triclinic MgNi2AsO6 (P1), 600 K
functional: r2SCAN+U
50% thermal conductivity accumulation frequency: 96 cm⁻¹
90% thermal conductivity accumulation frequency: 197 cm⁻¹

LaPtSbO6 (P312), at 300 K
functional: r²SCAN
50% thermal conductivity accumulation frequency: 66 cm⁻¹
90% thermal conductivity accumulation frequency: 164 cm⁻¹

trigonal PdZrF6 (P-31c), 300 K
functional: r²SCAN
50% thermal conductivity accumulation frequency: 44 cm⁻¹
90% thermal conductivity accumulation frequency: 122 cm⁻¹

IrPS (P213), at 600 K
functional: r²SCAN
50% thermal conductivity accumulation frequency: 91 cm⁻¹
90% thermal conductivity accumulation frequency: 143 cm⁻¹

CaSi2O5 (P-1), at 300 K
functional: r²SCAN
50% thermal conductivity accumulation frequency: 92 cm⁻¹
90% thermal conductivity accumulation frequency: 290 cm⁻¹

orthorhombic CoSc2IrO8 (Cmmm), 300 K
functional: r2SCAN+U
50% thermal conductivity accumulation frequency: 80 cm⁻¹
90% thermal conductivity accumulation frequency: 235 cm⁻¹

orthorhombic Y2ZrS5 (Pnma), 600 K
functional: r²SCAN
50% thermal conductivity accumulation frequency: 50 cm⁻¹
90% thermal conductivity accumulation frequency: 144 cm⁻¹

orthorhombic Pr2SnS5 (Pbam), 300 K
functional: r²SCAN
50% thermal conductivity accumulation frequency: 61 cm⁻¹
90% thermal conductivity accumulation frequency: 144 cm⁻¹

PtSiSb (P21/c), at 600 K
functional: r²SCAN
50% thermal conductivity accumulation frequency: 61 cm⁻¹
90% thermal conductivity accumulation frequency: 103 cm⁻¹

tetragonal GaAsO4 (gallium arsenate) (I41md), 300 K
functional: r²SCAN
50% thermal conductivity accumulation frequency: 104 cm⁻¹
90% thermal conductivity accumulation frequency: 251 cm⁻¹

tetragonal ScSnMoO6 (P42nm), 600 K
functional: r2SCAN+U
50% thermal conductivity accumulation frequency: 81 cm⁻¹
90% thermal conductivity accumulation frequency: 220 cm⁻¹

ZnTeO4 (P2/c), at 300 K
functional: r²SCAN
50% thermal conductivity accumulation frequency: 71 cm⁻¹
90% thermal conductivity accumulation frequency: 291 cm⁻¹

tetragonal Zn3BeSe4 (I-42m), 300 K
functional: r²SCAN
50% thermal conductivity accumulation frequency: 48 cm⁻¹
90% thermal conductivity accumulation frequency: 92 cm⁻¹

trigonal Ca2MgO3 (P-3m1), 300 K
functional: r²SCAN
50% thermal conductivity accumulation frequency: 160 cm⁻¹
90% thermal conductivity accumulation frequency: 293 cm⁻¹

triclinic PrMnGeO5 (P-1), 300 K
functional: r2SCAN+U
50% thermal conductivity accumulation frequency: 54 cm⁻¹
90% thermal conductivity accumulation frequency: 197 cm⁻¹

delta-yttrium sulfide, 600 K
functional: r²SCAN
50% thermal conductivity accumulation frequency: 46 cm⁻¹
90% thermal conductivity accumulation frequency: 121 cm⁻¹

tetragonal ZnInGaSe4 (I-4), 300 K
functional: r2SCAN+rVV10
50% thermal conductivity accumulation frequency: 37 cm⁻¹
90% thermal conductivity accumulation frequency: 75 cm⁻¹

Sr3CdPtO6 (R-3c), at 600 K
functional: r²SCAN
50% thermal conductivity accumulation frequency: 63 cm⁻¹
90% thermal conductivity accumulation frequency: 180 cm⁻¹

hexagonal NaSnP (P63mc), 300 K
functional: r2SCAN+rVV10
50% thermal conductivity accumulation frequency: 60 cm⁻¹
90% thermal conductivity accumulation frequency: 87 cm⁻¹

SnV3O8 (P1), at 600 K
functional: r2SCAN+U
50% thermal conductivity accumulation frequency: 84 cm⁻¹
90% thermal conductivity accumulation frequency: 259 cm⁻¹

Ca3Cu2Zn2P4 (P-3m1), at 300 K
functional: r²SCAN
50% thermal conductivity accumulation frequency: 72 cm⁻¹
90% thermal conductivity accumulation frequency: 133 cm⁻¹

orthorhombic ZnSeO3 (zinc selenite) (Pbca), 300 K
functional: r²SCAN
50% thermal conductivity accumulation frequency: 41 cm⁻¹
90% thermal conductivity accumulation frequency: 109 cm⁻¹

hexagonal Nd3AgSiSe7 (P63), 600 K
functional: r2SCAN+rVV10
50% thermal conductivity accumulation frequency: 36 cm⁻¹
90% thermal conductivity accumulation frequency: 81 cm⁻¹

tetragonal HfZr2Ni4Sb4 (I-42m), 300 K
functional: r²SCAN
50% thermal conductivity accumulation frequency: 54 cm⁻¹
90% thermal conductivity accumulation frequency: 144 cm⁻¹